At the DFT-HSE06 level, a substitutional N impurity at the C site (N_{C}) (next to 1 Ti and 3 W) in trigonal WTiSiC₃ in P3m1, no. 156 (1 in every 12 substituted) shows a N(E) within ~0.4 eV of E_F of 0.162 states/eV per atom.

According to vdW-DF-cx, a thin (100)-oriented layer of Pb₂SnS₃ (lead tin sulfide) (approx. thickness: 8 Å, orientation: {110} (parent cubic basis), substitution: Zn for outermost Pb) has an ionisation energy of 4.90 eV.

At the DFT-r2SCAN level, the (010) facet of monoclinic InAl₂P₃ (indium aluminum phosphide) in Cc, no. 9 (film thickness 11.9 Å) shows a γ_surf of 0.88 J/m².

According to DFT-PBEsol, an ultrathin sheet of monoclinic InSbS in Cm, no. 8 (1L nanosheet) (remark: doubtful) has an ionisation energy of 6.32 eV.

According to rSCAN, a substitutional Ta impurity at the vanadium site (Ta_{V}) (6-fold site) in hexagonal V₄C₃Si in P6₃/mmc, no. 194 (dopant: Ta, 12.5%) has a N(E) within ~0.4 eV of E_F of 0.593 states/eV per atom.

According to DFT-PBEsol, orthorhombic Hf₂BN (001) in Cmcm, no. 63 (film thickness 9.5 Å) has a N(E) within ~0.2 eV of E_F of 0.431 states/eV per atom.

At the DFT-PBEsol level, tetragonal HfZrNb₂Si₂ (hafnium zirconium niobium silicide) in I4mm, no. 107 shows a volume per atom of 17.5 Å³/atom.

At the DFT-r2SCAN level, a (001) film of Cu3V2O8 (about 12 Å thick, with S for the outermost O) shows a magnetization M of 0.15 μB per atom.

At the DFT-r2SCAN level, the (010) facet of orthorhombic Pd₄BiAs₃ (palladium bismuth arsenide) in Imm2, no. 44 (film thickness 12.0 Å) shows a N(E) within ~0.2 eV of E_F of 0.510 states/eV per atom.

At the HSE03 level, a substitutional Cr impurity at the Mo site (Cr_{Mo}) in tetragonal Mo-Cu-Al compound MoCuAl₄ in P4/mmm, no. 123 (1 in every 4 substituted) shows a N(E) within ~0.4 eV of E_F of 0.406 states/eV per atom, a spin polarization near the Fermi level of 5.18 % and a maximum spin magnetic moment on a single atom of 3.866 μB.

According to DFT (LDA), a substitutional Sb impurity at the Se site (Sb_{Se}) in monoclinic SnGeSeTe in Cm, no. 8 (1 in every 9 substituted) has a calculated E_LUMO − E_HOMO of 0.000 eV.

At the r2SCAN+rVV10 level, monoclinic FeSbSe (001) in P2₁/c, no. 14 (film thickness 11.3 Å) shows a magnetization M of 0.57 μB per atom.

According to DFT-r2SCAN, a substitutional Ge impurity at the Ga site (Ge_{Ga}) (site 3 of 4) in orthorhombic ordered Ga₀.₈₇₅Al₀.₁₂₅Sb in Amm2, no. 38 (1 in every 14 substituted) (remark: doubtful) has an energy of substitution of 1.08 eV.

At the DFT-HSE06 level, a substitutional Bi impurity at the Sc site (Bi_{Sc}) in orthorhombic SrSc₂O₄ (strontium scandium oxide) in Cmcm, no. 63 (1 in every 12 substituted) shows an energy of substitution of 7.32 eV.

At the PET-MAD-S 1.6 (machine-learned potential) level, tetragonal Cu₂CdSiS₄ (100) in I4̄2m, no. 121 (film thickness 10.8 Å) shows a γ_surf of 0.89 J/m².

According to r2SCAN+rVV10, rhombohedral Ru-Co compound Ru₂Co₅ (0001) in R3̄m, no. 166 (film thickness 14.2 Å) has a N(E) within ~0.2 eV of E_F of 0.970 states/eV per atom, a spin polarization near the Fermi level of -17.67 % and a maximum spin magnetic moment on a single atom of 2.041 μB.

At the MGGAC level, cubic ordered PuSb₀.₇₅P₀.₂₅ in Pm3̄m, no. 221 shows a N(E) within ~0.4 eV of E_F of 0.631 states/eV per atom, a spin polarization near the Fermi level of 87.31 % and a maximum spin magnetic moment on a single atom of 5.095 μB.

At the DFT-HSE06 level, a (010) film of Ca2VO4 (about 14 Å thick (on the ordered crystal's own axes), with Mg for the outermost Ca) shows a maximum spin magnetic moment on a single atom of 0.877 μB.

According to DFT-PBEsol, the (010) facet of monoclinic BaCuCrTe₃ (barium copper chromium telluride) in P2₁/m, no. 11 (film thickness 6.3 Å) has a maximum spin magnetic moment on a single atom of 3.212 μB.

At the DFT (LDA) level, monoclinic In₃Ga₃P₂Sb₄ in Cm, no. 8 shows a N(E) within ~0.4 eV of E_F of 0.125 states/eV per atom.

According to DFT-HSE06, a substitutional Zr impurity at the Cu site (Zr_{Cu}) in chalcopyrite CuGaSe₂ (1 in every 8 substituted) (remark: doubtful: the moment doesn't fit the electron count, so bands are partly filled on this k-mesh) has a calculated widest DOS gap near the Fermi level E_F of 0.701 eV, a calculated E_LUMO − E_HOMO of 0.000 eV, a net spin magnetic moment per cell of 2 μB and a maximum spin magnetic moment on a single atom of 1.066 μB. As measured, undoped CuGaSe2 (chalcopyrite, I-42d) has a band gap of 1.67 eV.

At the r2SCAN+D3(BJ)-ATM level, a neutral F vacancy in a sheet of CuF3 (32-atom cell) (remark: doubtful) shows an electron affinity of 8.72 eV.

According to r2SCAN+D3(BJ), a sheet of InGaSe2 in P3m1 (3 layers) has a calculated E_g of 1.29 eV.

At the DFT-PBEsol level, orthorhombic Sr-Pd-Ni-Ga compound SrPdNiGa₅ (010) in Imm2, no. 44 (film thickness 7.1 Å) shows a work function Φ of 3.89 eV.